Computed values

compound  symmetry  functional  remark  result
(001) Ta14NbSn surface  Cmmm  RPBE  -  RPBE ΔE_ads(*H) -0.86 eV; OH adsorption energy (RPBE) -1.61 eV; relative adsorption energy Ead(H) − Ead(OH) at the RPBE level 0.75 eV
(010) Mg2In12Sn10PTe23 surface  Imm2  RPBE  relaxed again to a volume 8% larger than its try's  RPBE ΔE_ads(*H) -0.24 eV; OH adsorption energy (RPBE) 0.10 eV; relative adsorption energy Ead(H) − Ead(OH) at the RPBE level -0.35 eV
(110) HfPdAu surface  P4/nmm  RPBE  -  RPBE ΔE_ads(*H) -0.32 eV; CO adsorption energy (RPBE) -0.91 eV; relative adsorption energy Ead(H) − Ead(CO) at the RPBE level 0.60 eV
(001) ZrIr2SnSb2 surface  P-4m2  RPBE  -  RPBE ΔE_ads(*H) -0.30 eV